Compound; Space group; System; Method; Surface energy [J/m²]
ZrCo2Si2; I4/mmm, no. 139; (100) facet, 3.7 Å film; DFT-PBEsol; 2.67
magnesium metasilicate ilmenite; -; (0001) facet, 13.7 Å film; DFT-r2SCAN; 1.25